Computed values

AsSeI (P3m1) by rev-vdW-DF2 -> harmonic mean of the directional hole effective masses 0.529 m_0, G_H 15.73 GPa, Young's modulus E in the Hill approximation 39.59 GPa, elastic stiffness constant C11 75.37 GPa, elastic stiffness constant C12 23.25 GPa
Rb3LiI8 (Cm) by rev-vdW-DF2 (remark: doubtful) -> harmonic mean of the directional hole effective masses 0.561 m_0
Zn₂HfSiO₆ (R3) by PBEsol -> harmonic mean of the directional hole effective masses 2.963 m_0, G_H 105.9 GPa, Young's modulus E in the Hill approximation 273.8 GPa, elastic stiffness constant C11 413.1 GPa, elastic stiffness constant C12 175.5 GPa
Au2ZnSiS4 (I-42m) by WC (remark: doubtful: the gap is so narrow that the bands may be inverted) -> harmonic mean of the directional hole effective masses 0.167 m_0
GaAsSiSe (P3m1) by r2SCAN+rVV10 -> harmonic mean of the directional hole effective masses 0.296 m_0
MgZn2Se3 (Pmn21) by PBEsol -> harmonic mean of the directional hole effective masses 0.325 m_0, G_H 22.81 GPa, Young's modulus E in the Hill approximation 60.53 GPa, ν_VRH 0.327, aggregate compressional wave velocity V_P 4.388 km s⁻¹
Sr5CaAs4P2 (Amm2) by r2SCAN+rVV10 -> harmonic mean of the directional hole effective masses 0.569 m_0, ΔH_mix relative to Ca₃As₂P (P-62m) and Sr₃As₂P (P-62m) 5.448 meV per atom
AgAlSiO4 (I-4) by r2SCAN (remark: doubtful) -> harmonic mean of the directional hole effective masses 2.879 m_0
RbAgH₂I₄ (I222) by PBEsol (remark: doubtful) -> harmonic mean of the directional hole effective masses 0.950 m_0
CsYIn₂Br₆ (R3) by MS1 -> harmonic mean of the directional hole effective masses 1.021 m_0
Rb6ICl5 (P-62m) by r2SCAN+rVV10 (remark: doubtful) -> harmonic mean of the directional hole effective masses 3.349 m_0
MgPbC₄N₄S₄ (I-4) by r2SCAN (remark: doubtful) -> harmonic mean of the directional hole effective masses 2.120 m_0
MgCo₃Mn₆O₁₆ (P3m1) by r2SCAN (remark: not the ground state; doubtful) -> harmonic mean of the directional hole effective masses 3.185 m_0
MgHgTe₂ (P3m1) by MN15-L -> harmonic mean of the directional hole effective masses 0.163 m_0
TiSiO₄ (P2/c) by r2SCAN+rVV10 -> harmonic mean of the directional hole effective masses 1.597 m_0
PbCd₃Se₃S (Cm) by LAK (remark: doubtful) -> harmonic mean of the directional hole effective masses 1.096 m_0
In₃AlP₃Sb (R3m) by r2SCAN -> harmonic mean of the directional hole effective masses 0.195 m_0
RaAgSF (P4/nmm) by MS-PBEl -> harmonic mean of the directional hole effective masses 0.839 m_0
ScInO2 (P63/mmc) by TASK -> harmonic mean of the directional hole effective masses 0.278 m_0
Al₄As₃Sb (P-4m2) by MS-B86bl -> harmonic mean of the directional hole effective masses 0.257 m_0
Ba₂HfZrN₄ (I-4) by OFR2 -> harmonic mean of the directional hole effective masses 0.866 m_0, ΔH_mix relative to BaZrN₂ (I-42d) and BaHfN₂ (I-42d) 0.587 meV per atom
RbAgF₂ (R-3m) by PBEsol (remark: doubtful) -> harmonic mean of the directional hole effective masses 4.286 m_0
SrSiO3 (P212121) by r2SCAN (remark: doubtful) -> harmonic mean of the directional hole effective masses 3.999 m_0
Pb3CdSSe3 (Cm) by PBEsol -> harmonic mean of the directional hole effective masses 0.229 m_0, G_H 24.47 GPa, Young's modulus E in the Hill approximation 64.29 GPa, ν_VRH 0.314, aggregate compressional wave velocity V_P 3.364 km s⁻¹
HfZr₃SSe₇ (P3m1) by r2SCAN+D3(BJ) (remark: doubtful: two programs disagree under rVV10) -> harmonic mean of the directional hole effective masses 0.294 m_0
Ga₆P₃SbAs₂ (Cm) by r2SCAN+rVV10 -> harmonic mean of the directional hole effective masses 0.200 m_0, ΔH_mix relative to Ga₂PAs (Cm) and Ga₂PSb (Cm) 13.91 meV per atom
LaYTl₂Te₃S (Pm) by PBEsol -> harmonic mean of the directional hole effective masses 0.303 m_0, G_H 18.18 GPa, Young's modulus E in the Hill approximation 45.10 GPa, maximum zone-centre vibrational frequency of the computational cell 216.0 cm⁻¹, ΔH_mix relative to LaYTl₂S₄ (P2/m) and LaYTl₂Te₄ (P2/m) 19.28 meV per atom, ν_VRH 0.241
MgNb₂O₆ (C2/m) by HLE16 -> harmonic mean of the directional hole effective masses 3.006 m_0
IrInS (Pmn21) by r2SCAN -> harmonic mean of the directional hole effective masses 0.566 m_0
Li2ZnIn2Se4S (Cm) by r2SCAN -> harmonic mean of the directional hole effective masses 0.478 m_0, G_H 18.17 GPa, Young's modulus E in the Hill approximation 47.42 GPa, ν_VRH 0.305, aggregate compressional wave velocity V_P 3.834 km s⁻¹
Na2TeO3 (P321) by r2SCAN+D3(BJ) -> harmonic mean of the directional hole effective masses 4.293 m_0
Sc₃Y₂GaN₆ (P3m1) by PBEsol -> harmonic mean of the directional hole effective masses 0.347 m_0, G_H 47.50 GPa, Young's modulus E in the Hill approximation 128.7 GPa, elastic stiffness constant C11 184.2 GPa, elastic stiffness constant C12 141.6 GPa, elastic stiffness constant C13 121.2 GPa